DFT results

At the HSE06 level, Be on Al's site next to Ge on Al's site in wurtzite AlN [P63mc] (charge -1, spin 1/2, about Cs symmetry, nucleus: Al with 4 N at 1.89 to 1.90 Å, 5.19 Å from the atom with the most spin, mean of 2 alike) (remark: this charge is never the stable one; rough, as it's sensitive to the k-mesh; the isotropic part lacks core polarization) shows a ²⁷Al isotropic hyperfine coupling constant of 20.2 MHz and an axial part b of the aluminum-27 hyperfine interaction (A∥ = A_iso + 2b) of 0.50 MHz.